First-principles data

Fe5Pt [No. 12], ferromagnetic configuration by r²SCAN → enthalpy of formation -0.15 eV per atom
Al2Cu2SeTe3 [No. 5] by r²SCAN → enthalpy of formation -0.50 eV per atom
ScNaCs2Cl6 double perovskite by r²SCAN → volume per atom 29.0 Å^3/atom
Ti5VC6 [No. 12], biaxial ε_∥ = +0.75%, (100) plane by GFN1-xTB (tight binding) → ΔE vs. the undeformed cell 1.583 meV per atom, ⟨σ_∥⟩ (tension positive) 3.360 GPa
GaZr4B [No. 124] by GGA-PBEsol → electronic density of states near the Fermi level (within about 0.4 eV) 1.066 states/eV per atom
Sn3Pb3Cd2S8 [No. 25] by HSE → calculated lowest direct band-gap energy E_dir 0.174 eV
bromoform (CHBr3) [No. 173] by r²SCAN+D3(BJ) (remark: doubtful) → harmonic average of the effective mass of holes over crystal directions 4.313 m0
Zr2Ta3CN4 [No. 156] by PET-OMat-S (machine-learned potential) → Hill shear modulus 154.8 GPa, Hill Young's modulus E_H 388.4 GPa, second-order elastic constant C11 478.3 GPa, second-order elastic constant C12 135.8 GPa, second-order elastic constant C13 134.2 GPa, second-order elastic constant C33 620.6 GPa
Ir3Si4 [No. 12] by SevenNet-l3i5 (machine-learned potential) → softest optical mode frequency at q = 0 (negative if unstable) 62.30 cm⁻¹
Pt3NiO8 [No. 164] by B3PW91 → calculated E_g 2.29 eV
Zn3CdSe2Te2 [No. 160] by r²SCAN → D_calc 6.737 g/cm3, mean nearest-neighbour (NN) spacing 2.758 angstrom, cell length a 3.941 angstrom, length of lattice vector c 39.68 angstrom, avg. NN distance at the Zn site (6 neighbors) 2.780 angstrom
K3MoS4 [I-43m] by GGA-PBEsol → net magnetic moment μ 0.09 μB/atom